{"formula": "gaseous ZrMeF2", "case": "name: difluoro(methyl)zirconium", "xc": "binary-encounter-Bethe (BEB) theory on G0W0 levels//ωB97X-D3(BJ)", "remark": "not checked against measurements", "Maxwell-averaged electron ionisation rate coefficient ⟨σv⟩ at T_e = 2 eV [m³/s]": 4.6e-16, "Maxwell-averaged electron ionisation rate coefficient ⟨σv⟩ at T_e = 3 eV [m³/s]": 2.8e-15, "Maxwell-averaged electron ionisation rate coefficient ⟨σv⟩ at T_e = 5 eV [m³/s]": 1.5e-14, "Maxwell-averaged electron ionisation rate coefficient ⟨σv⟩ at T_e = 10 eV [m³/s]": 7.1e-14}
{"formula": "the aqueous oxidation of the Si-Si bond of SiH(SiH3)F-SiH3 (a cluster model of silicon) by H2O2 with HCl", "case": "3 further explicit waters, etchant at 1 mol/L, its parts already together, multistep oxidation", "xc": "r2SCAN-D4/SMD//B3LYP-D4", "remark": "this method missed its lab check; in ωB97M-V/SMD it lies below a neighboring minimum, so is no barrier from that side", "free energy of TS1 (Si–O formation with H transfer) relative to the isolated reactants at 25 °C [kJ/mol]": 52.5}
{"formula": "HfO2", "sg": "Pca21", "case": "La on Hf's site, net spin 1 μB at charge 0 and 0 μB at charge -1", "xc": "HISS", "remark": "the same atoms are lower as another defect", "mass-weighted atomic displacement between the relaxed 0 and -1 charge states [amu^½ Å]": 3.29, "largest shift in atomic position between the relaxed 0 and -1 charge states [Å]": 0.24}
{"formula": "an O vacancy with added NH near the interface of amorphous Al2O3 on ZnO(11-20)", "case": "0.5 Å into the amorphous Al2O3 from interface 1", "xc": "r2SCAN", "remark": "one site in one model; the glass itself may hold the carrier; its depth differs with its charge; the same calculation in HSE06 missed its lab check", "+2/0 CTL relative to the ZnO VBM [eV]": 0.27}
{"formula": "one adsorbed Pd atom on an Rh(111) substrate", "xc": "transition-state theory on RPBE with PBEsol's prefactor", "remark": "the same calculation in r2SCAN+rVV10 missed its lab check on barriers", "site-to-site jump frequency per path along the easiest direction at 25 °C [s⁻¹]": 2.3e+10, "site-to-site jump frequency per path along the easiest direction at 100 °C [s⁻¹]": 5.4e+10}
{"formula": "SiO2-on-silicon system with (001) substrate orientation", "case": "Si atom (bonded to 4 Si at 2.34 to 2.36 Å; 3.0 Å from the defect's centre; 6.5 Å into the Si from the interface) at interstitial H (charge +1; 7.0 Å into the Si from the interface) in a stack", "xc": "PBEsol ΔSCF on HSE06 geometries", "remark": "atoms' shifts narrowly missed their lab check; one small model of the interface; the frozen core made Si's shifts 12% too large in test molecules", "ΔE_B(Si 2p) relative to the same atom in the defect-free system [eV]": 0.37, "ΔE_B^initial(Si 2p) vs. the same atom without the defect [eV]": 0.38, "final-state component of the Si 2p CLS vs. the same atom in the defect-free cell [eV]": -0.01}
{"formula": "N migration toward the Al-terminated (100) face of NiAl from below", "case": "3 N adatoms per cell (4.5 nm⁻²), the most weakly bound one resurfacing from its preferred site at most 2.15 Å deep to its preferred surface site while the rest remain adsorbed", "xc": "rev-vdW-DF2 + harmonic transition-state theory", "remark": "not checked against measurements; almost no barrier, so only a formal rate", "rate constant at 200 °C expressed as log₁₀(k/s⁻¹)": 12.8, "rate constant at 300 °C expressed as log₁₀(k/s⁻¹)": 12.9, "rate constant at 400 °C expressed as log₁₀(k/s⁻¹)": 12.9}
{"formula": "columbium carbide", "sg": "Fm-3m, No. 225", "case": "vacancy-mediated migration of rhodium, substitutional on the C site, paired with V_C", "xc": "r2SCAN", "rhodium Bader net charge in the minimum-energy state [e]": -1.20, "μ(Rh) in the lowest-energy state [μ_B]": 0, "relaxation volume in the lowest-energy state [Å3]": 11.8, "nearest rhodium-niobium separation in the lowest-energy state [Å]": 2.45, "nearest rhodium-carbon separation in the lowest-energy state [Å]": 3.18}
{"formula": "adsorbate-free GaP(110)", "case": "reaction GeH4(g) → GeH3* + H* (dissociative adsorption; GeH3 goes to the Ga atom and H to the P atom) at two bonded surface atoms (bare Ga and bare P), periodic cell with a 1.25 nm² cross section", "xc": "transition-state theory on HSE06-D3(BJ)//r2SCAN+rVV10", "remark": "r2SCAN+rVV10 missed its lab check on barriers", "log10 of the reaction rate per free site (s⁻¹) from the gas phase at 1 Torr and 400 °C": -2.1, "log10 of the reaction rate per free site (s⁻¹) from the gas phase at 1 Torr and 550 °C": -1.0, "log10 of the reaction rate per free site (s⁻¹) from the gas phase at 1 Torr and 700 °C": -0.2, "log10(k_f/s⁻¹) at 400 °C starting from the adsorbed pre-reaction complex": 3.8, "log10(k_f/s⁻¹) at 550 °C starting from the adsorbed pre-reaction complex": 5.4, "log10(k_f/s⁻¹) at 700 °C starting from the adsorbed pre-reaction complex": 6.6}
{"formula": "rutile (titanium(IV) oxide)", "case": "Al_{Ti} defect, total spin moment of 1 μB in the 0 charge state and 0 μB in the -1 charge state", "xc": "HISS", "remark": "depends on the cell's size; the host also self-traps holes; such values missed their lab check", "vertical hole photoionization energy of the defect in charge state 0 [eV]": 2.52}
{"formula": "vacancy on the Si site with added H near the Si3N4/Si(001) interface", "case": "in the silicon, 1.2 Å away from interface 1", "xc": "TASK", "remark": "one site in one model; a metastable level in HSE06; the passivant doesn't stay bonded at the defect; includes a wider rearrangement of the stack; its rebonding leaves an atom further out short of a bond; its depth differs with its charge; the same calculation in HSE06 missed its lab check", "+1/0 trap level above the silicon valence band edge [eV]": 0.06}
{"formula": "SiH3Cl* → SiH2Cl* + H* over RuSi(110) in the CsCl structure type, Ru/Si-terminated, carrying 2.1 TMM/nm²", "case": "0.97 nm² cell, tmm: trimethylenemethane", "xc": "rev-vdW-DF2", "remark": "this method missed its lab check on clean surfaces' barriers", "reverse activation barrier from the separately adsorbed products [eV]": 0.47, "saddle-point energy with respect to the gaseous reactant [eV]": -1.45}
{"formula": "water attack that cleaves the Ti–N bond of the oxidized titanium nitride surface model Ti(OH)3-NHTi(OH)3 in an aqueous medium", "case": "hydrolysis in pure water, 3 additional explicit water molecules", "xc": "r2SCAN-D4/SMD//B3LYP-D4", "remark": "this method missed its lab check; the change with temperature is unreliable; the metal has fewer neighbors than in many solids, so may react far more easily than its film; the metal may hold too few waters; ωB97M-V's barriers on metals are below measured ones; forms with a further bridge, which can be much lower, were left out", "log10 of the pseudo-first-order Eyring rate constant per bond in s⁻¹ at 80 °C in pure water": 11.0, "log10 of the pseudo-first-order Eyring rate constant per bond in s⁻¹ at 160 °C in pure water": 11.7}
{"formula": "a-In-Ga-O (cation ratio In:Ga = 2:1)", "case": "O atom (bonded to 2 In and 1 Ga; 3.53 Å from the defect) at interstitial H (charge -1; as H on metal; nearest metals Ga at 1.7 Å, In at 1.9 Å, Ga at 3.0 Å, In at 3.2 Å and In at 3.4 Å)", "xc": "LAK on r2SCAN geometries", "remark": "such values missed their lab check; a learned potential made the glass; the structure isn't a minimum in HSE06; usually not the lowest form at this charge", "¹⁷O quadrupole coupling constant (C_Q) [MHz]": 4.25}
{"formula": "the reaction Ru(chd)(CO)* → Ru(chd)* + CO* on Al/Ru-terminated RuAl(110)", "case": "chd: 1,3-cyclohexadiene", "xc": "optB88-vdW//rev-vdW-DF2", "remark": "the same calculation in rev-vdW-DF2 missed its lab check", "energy barrier for the surface reaction from the adsorbed initial state [eV]": 0.31}
{"formula": "additional F atom in a-W36Si14N50", "case": "averaged over structural models, half occupation of the deepest site at equilibrium with ideal-gas F2", "xc": "RPBE on rescaled r2SCAN geometries", "remark": "not checked against measurements; the glass itself settled at a site, which makes this unsure; a most stable site has a host atom moved to another place, and a lower one may have been missed; a cell of the glass isn't fully settled; a learned potential made the glass", "log₁₀(p/bar) of the gas at 25 °C": -113.1, "log₁₀(p/bar) of the gas at 100 °C": -88.6, "log₁₀(p/bar) of the gas at 400 °C": -45.3}